Calculated properties

TiSi2 (Cmcm), neutral Ti vacancy, removed Ti referred to the pure element by PBEsol on rescaled r2SCAN geometries (remark: not checked against measurements) → formation energy 2.92 eV
HfO₂ (Pca2₁) doped with Si at 6.25% of the cation sublattice, one Hf₃₀Si₂O₆₄ quasi-random supercell as a single-domain (111) film, equibiaxial strain of -1%, Voigt axes set with 1 on the long axis and 3 on the polarization vector counted from the fluorite structure by r2SCAN+rVV10 (remark: not checked against measurements) → piezoelectric constant e33 -1.69 C/m², piezoelectric constant e31 -1.80 C/m², piezoelectric constant e32 -1.37 C/m², piezoelectric constant e15 -0.34 C/m², piezoelectric constant e24 0.92 C/m²